| formula | case | functional | remark | ⟨ICOHP⟩ of H–Si bonds, added H bound to 1 Si [eV] | ⟨ICOBI⟩(H–Si), added H, CN_Si = 1 |
|---|---|---|---|---|---|
| Si(110)-H surface (one H on each top Si atom) at an adsorbed HCl coverage of 3.2 per nm² | in-plane supercell area: 1.25 nm2 | r²SCAN+rVV10 | a rebuilt layer, which a real surface needn't reach; from a provisional projection | -6.19 | 0.93 |